First-principles data

Q: What does derived from HSE06, and from a hydrogen-like model (on r2SCAN+rVV10's band mass), and from the study of a defect (r2SCAN+rVV10, against HSE06's band edges) give for Se_As in MgZnSn2As4 (space group I-4, #82)?
A: The ionised-donor formation energy ΔEf at the CB minimum is 1.45 eV.

Q: What does derived from HSE06+D3, and from a hydrogen-like model (on r2SCAN's band mass), and from the study of a defect (r2SCAN, against HSE06's band edges) give for F_O in CaTaO2N (calcium tantalum oxynitride) (space group P212121, #19)?
A: The ionised-donor formation energy ΔEf at the CB minimum is 1.45 eV.

Task: estimate the derived from HSE06, and from the study of a defect (r2SCAN, against HSE06's band edges) result for Br_Se in Ge4Se3S (space group Pmn21, #31).
Answer: ionised-donor formation energy ΔEf at the CB minimum 1.70 eV

Q: What does derived from HSE06, and from a hydrogen-like model (on r2SCAN+rVV10's band mass), and from the study of a defect (r2SCAN+rVV10, against HSE06's band edges) give for N on C's site in Sr2C3 (space group C2/m)?
A: The ionised-donor formation energy ΔEf at the CB minimum is 0.75 eV.

Q: What does derived from HSE06, and from a hydrogen-like model (on r2SCAN's band mass), and from the study of a defect (r2SCAN, against HSE06's band edges) give for Cd on Ag's site in NaAgF2 (space group R-3m)?
A: The ionised-donor formation energy ΔEf at the CB minimum is 2.51 eV.

Q: What does derived from HSE06+D3, and from a hydrogen-like model (on r2SCAN's band mass), and from the study of a defect (r2SCAN, against HSE06's band edges) give for F_O in NdTiO2N (space group P212121, #19)?
A: The ionised-donor formation energy ΔEf at the CB minimum is 1.58 eV.

Q: What does derived from HSE06, and from the study of a defect (r2SCAN, against HSE06's band edges, with one trapped carrier's self-interaction removed) give for La_Sr in BaSr3HfTiO8 (space group Amm2, #38)?
A: The ionised-donor formation energy ΔEf at the CB minimum is 0.21 eV.

Task: estimate the derived from HSE06+D3, and from a hydrogen-like model (on r2SCAN's band mass), and from the study of a defect (r2SCAN, against HSE06's band edges) result for F on O's site in Rb2BaO2 (space group P212121).
Answer: ionised-donor formation energy ΔEf at the CB minimum 1.84 eV